Simulation summary

When MgSc3O in Pm-3m, cubic ([110]–[001] shear strain: +1.5%) is calculated with optB88-vdW, the near-Fermi-level density of states (DOS, window half-width ≈ 0.2 eV) is 0.552 states/eV per atom, the elastic strain energy is 0.910 meV atom⁻¹ and the shearing stress is 1.053 GPa.
When fluorite-type CrO2 in Fm-3m, cubic is calculated with r²SCAN, the frequency of the lowest Γ-point optical mode (negative values denote imaginary frequencies) is 385.5 cm-1.
When Ti2ZnIn in P4/mmm, tetragonal is calculated with LDA, the near-Fermi-level density of states (DOS, window half-width ≈ 0.2 eV) is 0.966 states/eV per atom and the Fermi velocity averaged over the Fermi surface is 3.260 10⁵ m/s.
We ran HSE06 on KInO2 in P63/mmc and found that its frequency of the lowest Γ-point optical mode (negative values denote imaginary frequencies) is 51.78 cm-1.
When Cs4AgAuPAs in Cm, monoclinic is calculated with r²SCAN+D4 (remark: doubtful: it includes the strain energy of another functional's geometry), the E_mix (ref. Cs4Ag2PAs and Cs4Au2PAs, both Amm2) is -1.107 meV atom⁻¹.
When CaPd5Si in P4/mmm, tetragonal is calculated with optB88-vdW, the calculated bandgap is 0.00 eV.
When HfThCl8 in I-4m2, tetragonal (ε_biax = +1% in the (110) plane) is calculated with r²SCAN, the elastic strain energy is 0.855 meV atom⁻¹ and the mean in-plane stress (negative in compression) is 0.531 GPa.
We ran GGA-PBEsol on ZrTiGe in I4/mmm, tetragonal and found that its near-Fermi-level density of states (DOS, window half-width ≈ 0.2 eV) is 0.912 states/eV per atom, its polycrystalline shear modulus in the Voigt-Reuss-Hill approximation is 67.51 GPa, its polycrystalline Young's modulus (Hill) is 173.9 GPa, its directionally averaged bare plasma frequency is 3.838 eV, its free-carrier plasma energy in the ab plane is 4.004 eV and its ħω_p,c is 3.485 eV.
When MgZrIrIn in F-43m is calculated with r²SCAN (remark: without LO-TO splitting), the highest-frequency Γ mode without LO–TO splitting is 293 cm-1.
When Ta6WPt in I4/mmm, tetragonal is calculated with HSE06, the bulk modulus B is 235 GPa.
When Nb4MoAl in P4/mmm, tetragonal is calculated with PET-MAD-S 1.6 (machine-learned potential) (remark: without LO-TO splitting), the highest-frequency Γ mode without LO–TO splitting is 307 cm-1.
We ran HSE06 on Tl2PBi in I-42d, tetragonal (remark: doubtful: it includes the strain energy of another functional's geometry) and found that its E_form is 0.20 eV atom⁻¹.